Simulation summary

FeCoNi2 (F-43m, no. 216)
functional: PET-OMat-S (machine-learned potential)
ΔHf: 0.03 eV per atom

HfMoN2 (P-6m2, no. 187)
functional: PBE
ΔHf: -0.85 eV per atom